Q: What does PBE give for HfSnO4 (Cmmm) (+1.6% biaxial strain in the (100) plane)?
A: The volume is 13 Å³ per atom.

Task: estimate the r2SCAN result for Sn<sub>3</sub>ZrS<sub>8</sub> (R-3m).
Answer: mean electron mass 0.46 electron masses

Task: estimate the PBE result for ordered Sc<sub>0.25</sub>Ga<sub>0.5</sub>Al<sub>0.25</sub>N (P-42m) (+0.5% biaxial strain in the (001) plane).
Answer: mean electron mass 0.28 electron masses

Task: estimate the PET-MAD-S 1.6 (machine-learned potential) result for MoW<sub>2</sub>N<sub>3</sub> (P-6m2) (+2% biaxial strain in the (0001) plane, other dimensions held).
Answer: energy relative to the unstrained cell 16.68 meV/atom and mean in-plane stress, positive in tension 12.64 GPa